First-principles data

Pt4Cd intermetallic [#166] by DFT (PBEsol) -> elastic constant C33 351.2 GPa, elastic constant C44 49.85 GPa, Poisson's ratio (Hill average) 0.380, longitudinal speed of sound in a polycrystal 4.090 km/s, transverse speed of sound in a polycrystal 1.801 km/s, elastic Debye temperature 242.3 K
Cu3BS4 [#121] by DFT (PBEsol) -> elastic constant C33 153.1 GPa, elastic constant C44 46.61 GPa, Poisson's ratio (Hill average) 0.345, longitudinal speed of sound in a polycrystal 5.976 km/s, transverse speed of sound in a polycrystal 2.905 km/s, elastic Debye temperature 391.4 K
Sc4Au6CuPd intermetallic [#107] by DFT (PBEsol) -> elastic constant C33 243.9 GPa, elastic constant C44 59.04 GPa, Poisson's ratio (Hill average) 0.328, longitudinal speed of sound in a polycrystal 4.114 km/s, transverse speed of sound in a polycrystal 2.083 km/s, elastic Debye temperature 269.0 K
Lu2YBiO6 [R3] by DFT (PBEsol) -> elastic constant C33 160.2 GPa, elastic constant C44 61.76 GPa, Poisson's ratio (Hill average) 0.314, longitudinal speed of sound in a polycrystal 5.007 km/s, transverse speed of sound in a polycrystal 2.606 km/s, elastic Debye temperature 357.9 K